Calculated properties

Q: What does r2SCAN give for fluorite-type MgF2 (Fm-3m)?
A: The hole eff. mass (directional harmonic avg.) is 1.921 mₑ.

Q: What does r2SCAN give for tetragonal AlZrTaO6 (P42nm, tetragonal)?
A: The hole eff. mass (directional harmonic avg.) is 1.955 mₑ.

Q: What does vdW-DF2 give for orthorhombic SnGe2Se2Te (Cmc21, orthorhombic)?
A: The hole eff. mass (directional harmonic avg.) is 0.150 mₑ.

Task: estimate the PBEsol result for Cs2K3CuBi2 (R3m).
Answer: hole eff. mass (directional harmonic avg.) 0.758 mₑ, G_VRH 6.26 GPa, VRH-averaged elastic modulus E 16.40 GPa, highest Gamma-point phonon wavenumber of the calculated cell 212.3 cm-1, ΔH_mix relative to Cs5CuBi2 (R-3m) and K5CuBi2 (R-3m) -11.07 meV atom⁻¹ and isotropic Poisson ratio (VRH) 0.310

Q: What does rVV10 give for a free-standing 2D crystal of orthorhombic HRhS2 (Pmn21, orthorhombic) (3L)?
A: The hole eff. mass (directional harmonic avg.) is 1.114 mₑ.

Q: What does r2SCAN-L give for orthorhombic In4Te3S (Fmm2, orthorhombic) (remark: doubtful: the gap is so narrow that the bands may be inverted)?
A: The hole eff. mass (directional harmonic avg.) is 0.339 mₑ.

Task: estimate the HSE06 result for tetragonal BeIn2GeN4 (I-42m, tetragonal).
Answer: hole eff. mass (directional harmonic avg.) 0.385 mₑ

Q: What does LDA give for monoclinic Ti3Br5Cl (Cm, monoclinic)?
A: The hole eff. mass (directional harmonic avg.) is 0.887 mₑ.

Q: What does OFR2 give for monoclinic Al4Te5S (Cm, monoclinic)?
A: The hole eff. mass (directional harmonic avg.) is 0.414 mₑ.

Q: What does r2SCAN give for orthorhombic Al5P3Sb2 (Imm2, orthorhombic)?
A: The hole eff. mass (directional harmonic avg.) is 0.310 mₑ.

Q: What does r2SCAN give for orthorhombic La2SeS3 (Imm2, orthorhombic)?
A: The hole eff. mass (directional harmonic avg.) is 0.698 mₑ and the ΔH_mix relative to LaSe2 (Immm) and LaS2 (Immm) is -14.37 meV atom⁻¹.

Q: What does HISS give for rhombohedral cesium hexafluoroiodate(V) (R-3, rhombohedral) (remark: doubtful)?
A: The hole eff. mass (directional harmonic avg.) is 4.242 mₑ.

Q: What does rVV10 give for a free-standing 2D crystal of monoclinic Sn4GeS4Se6 (Cm, monoclinic) (2L)?
A: The hole eff. mass (directional harmonic avg.) is 0.422 mₑ.

Q: What does PBEsol give for monoclinic Ga3Al2As3Sb2 (Cm, monoclinic)?
A: The hole eff. mass (directional harmonic avg.) is 0.108 mₑ, the G_VRH is 36.31 GPa, the VRH-averaged elastic modulus E is 91.24 GPa, the isotropic Poisson ratio (VRH) is 0.257 and the estimated Vickers hardness (empirical correlation) is 5.482 GPa.

Q: What does PBEsol give for tetragonal Cs2GeF2Br4 (I4/mmm, tetragonal) (remark: doubtful)?
A: The hole eff. mass (directional harmonic avg.) is 1.029 mₑ.

Q: What does PBEsol give for Cs2MgSn (Cmcm) (remark: doubtful)?
A: The hole eff. mass (directional harmonic avg.) is 0.673 mₑ.

Task: estimate the BLYP result for triclinic Li6TaNbO8 (P-1, triclinic).
Answer: hole eff. mass (directional harmonic avg.) 1.297 mₑ

Task: estimate the r2SCAN result for orthorhombic lithium metathiogermanate (Imm2, orthorhombic).
Answer: hole eff. mass (directional harmonic avg.) 1.075 mₑ

Task: estimate the r2SCAN result for ScIn4N5 (Cm) (remark: doubtful).
Answer: hole eff. mass (directional harmonic avg.) 0.364 mₑ

Task: estimate the MS0 result for MgZnSe2 (Pmc21).
Answer: hole eff. mass (directional harmonic avg.) 0.465 mₑ

Task: estimate the PBEsol result for tetragonal LuScV2O8 (I-4, tetragonal) (remark: doubtful).
Answer: hole eff. mass (directional harmonic avg.) 1.871 mₑ

Task: estimate the WC result for monoclinic MgCdZn4O6 (C2/m, monoclinic).
Answer: hole eff. mass (directional harmonic avg.) 0.997 mₑ

Q: What does GLLB-SC give for Sc4Se3Te3 (C2/m)?
A: The hole eff. mass (directional harmonic avg.) is 0.373 mₑ.

Q: What does TASK give for a free-standing 2D crystal of monoclinic W2S3Te (P2/m, monoclinic) (3L)?
A: The hole eff. mass (directional harmonic avg.) is 0.819 mₑ.